First-principles data

* pristine Mo(110), surface Mo atom (bonded to H and 10 Mo, and to F of the adsorbate; level with the adsorbate-free surface's top heavy atom) beside reacted HF (split into F (on Mo) and H (on Mo)), coverage 0.89 × 10¹⁴ cm⁻²: PBEsol ΔSCF on r2SCAN+rVV10 geometries (remark: its lab check passed, but had no case like this; other products may be lower) core-level Mo 3d5/2 binding energy (from the Fermi level, calibrated to one measured line) 227.91 eV, core-level Mo 3d5/2 binding-energy shift (relative to the substrate's own line) 0.01 eV